NbSiAs (space group P4/nmm, no. 129), Cu dopant on a Si site (Cu_{Si}), 1 out of 8 by DFT-PBEsol (remark: doubtful: it includes the strain energy of another functional's geometry) -> energy of substitution 1.1 eV
GaLi₅N₂Te (space group P4/mmm, no. 123), Sb dopant on a Te site (Sb_{Te}), 1 out of 4 by PBE+D3 (remark: doubtful: it includes the strain energy of another functional's geometry) -> energy of substitution 1.7 eV
ordered Ga₀.₅Al₀.₅As (space group P1, no. 1), Pb dopant on an Al site (Pb_{Al}) (site 1 of 3), 1 out of 6 by WC (remark: doubtful: it includes the strain energy of another functional's geometry) -> energy of substitution 2.0 eV
ordered AlSe₀.₅S₀.₅, P dopant on a Se site (P_{Se}) in a sheet, 1 out of 9 by MACE-MPA-0 (machine-learned potential) -> energy of substitution 1.3 eV
HgCaGeSb₂ (space group P6̄m2, no. 187), Sc dopant on a Ca site (Sc_{Ca}), 1 out of 6 by DFT-PBEsol -> energy of substitution 0.0 eV
ZrWCO (space group R3m), Hf substituting for Zr, 1 in 7 by DFT (r2SCAN) (remark: doubtful: it includes the strain energy of another functional's geometry) -> energy of substitution -0.1 eV
Zn3InGaO6 (space group R3m), Ge substituting for In, 1 in 4 by PET-OMat-S (machine-learned potential) -> energy of substitution 1.0 eV
Re2Al (space group I4/mmm), Ti substituting for Re, 1 in 18 by DFT (LDA) (remark: doubtful: it includes the strain energy of another functional's geometry) -> energy of substitution -0.1 eV
Mn₂CrTe₃ (space group P1̄, no. 2), In dopant on a Cr site (In_{Cr}), 1 out of 4 by SevenNet-l3i5 (machine-learned potential) (remark: doubtful: it relaxed to a cell whose proportions differ from the given one's by over 8%) -> energy of substitution 0.1 eV
cubic perovskite caesium cadmium fluoride, Al dopant on a Cd site (Al_{Cd}), 1 out of 7 by DFT (LDA) (remark: doubtful: it includes the strain energy of another functional's geometry) -> energy of substitution -4.0 eV
Sn₂SiGe₃ (space group P3m1, no. 156), In dopant on a Sn site (In_{Sn}) (next to 4 Sn), 1 out of 12 by DFT-PBE -> energy of substitution -0.1 eV
Ga4P3As (space group R3m), Ge substituting for P (site 1 of 3), 1 in 12 by MACE-MPA-0 (machine-learned potential) -> energy of substitution 1.1 eV
Fe₄TaCa (space group F4̄3m, no. 216), Hf dopant on a Ta site (Hf_{Ta}), 1 out of 4 by DFT-PBE (remark: doubtful: it includes the strain energy of another functional's geometry) -> energy of substitution -0.6 eV
Na₂S (disodium sulfide) (space group Pnma, no. 62), Cd dopant on a Na site (Cd_{Na}) (3-fold site), 1 out of 16 by DFT-PBE (remark: doubtful: it includes the strain energy of another functional's geometry) -> energy of substitution 2.0 eV
TaNbO5 (space group Pmc21), F substituting for O (next to 1 Nb and 2 Ta), 1 in 20 by DFT-PBEsol -> energy of substitution 0.0 eV
Mg₃TeO₆ (magnesium orthotellurate) (space group R3̄, no. 148), N dopant on an O site (N_{O}) (site 1 of 2), 1 out of 24 by DFT (r2SCAN) (remark: doubtful: it includes the strain energy of another functional's geometry) -> energy of substitution 5.4 eV
Sn₂MgSSe₂ (space group P3̄m1, no. 164), Cl dopant on a S site (Cl_{S}), 1 out of 4 by SevenNet-l3i5 (machine-learned potential) -> energy of substitution -0.3 eV
GaSb (gallium(III) antimonide) (space group P3m1, no. 156), Si dopant on a Ga site (Si_{Ga}), 1 out of 18 by DFT-PBE (remark: doubtful: it includes the strain energy of another functional's geometry) -> energy of substitution 1.0 eV
ordered Mg₀.₅Zn₀.₅O (space group P4/mmm, no. 123), La dopant on a Mg site (La_{Mg}), 1 out of 8 by DFT (r2SCAN) (remark: doubtful) -> energy of substitution 2.2 eV
ordered Sc₀.₆Ga₀.₄N (space group C2/m, no. 12), C dopant on a N site (C_{N}) (next to 3 Ga and 3 Sc), 1 out of 15 by SevenNet-l3i5 (machine-learned potential) -> energy of substitution 2.4 eV
SnTiS₄ (space group P3m1, no. 156), Bi dopant on a Sn site (Bi_{Sn}), 1 out of 4 by SevenNet-l3i5+D3(BJ) (machine-learned potential) -> energy of substitution 1.2 eV
ZrN (zirconium(III) nitride) (space group P6₃/mmc, no. 194), B dopant on a N site (B_{N}), (0001)-oriented, in-plane biaxial strain of +0.8%, 1 of 18 sites doped by DFT-PBEsol -> energy of substitution 3.3 eV
Sc₇YN₈ (space group P2/m, no. 10), C dopant on a N site (C_{N}) (site 2 of 4), 1 out of 16 by MACE-MPA-0 (machine-learned potential) -> energy of substitution 3.5 eV
ordered Ga₀.₅Al₀.₅As₀.₃₇₅Sb₀.₆₂₅ (space group P1, no. 1), P dopant on a Sb site (P_{Sb}) (site 5 of 5), 1 out of 10 by DFT-PBE -> energy of substitution -0.7 eV
HgS (mercury(II) sulfide) (space group P6₃mc, no. 186), Sb dopant on a Hg site (Sb_{Hg}) (site 2 of 3), 1 out of 18 by DFT-PBE -> energy of substitution 0.9 eV
Ge3Si3N8 (space group R3), Al substituting for Si, 1 in 6 by DFT-PBE -> energy of substitution 0.7 eV
2H-aluminium nitride, S dopant on a N site (S_{N}), 1 out of 18 by PBE+D3 (remark: doubtful: it includes the strain energy of another functional's geometry) -> energy of substitution 4.2 eV
WMoS2Se2 (space group P3m1), Bi substituting for Se (site 1 of 4), 1 in 12 by PBE+D3(BJ) -> energy of substitution 2.1 eV
AgYMg (space group P31m, no. 157), Cu dopant on an Ag site (Cu_{Ag}) (9-fold site), 1 out of 9 by DFT-PBEsol -> energy of substitution 0.3 eV
pyrite-type palladium diselenide, Au dopant on a Pd site (Au_{Pd}), 1 out of 8 by SevenNet-l3i5 (machine-learned potential) -> energy of substitution 0.9 eV
Sn₂CuAuNi₄ (space group R3̄m, no. 166), Al dopant on a Sn site (Al_{Sn}), 1 out of 8 by DFT (r2SCAN) -> energy of substitution -0.9 eV
hexagonal indium mononitride, Hg dopant on an In site (Hg_{In}), 1 out of 18 by MACE-MPA-0 (machine-learned potential) -> energy of substitution 2.5 eV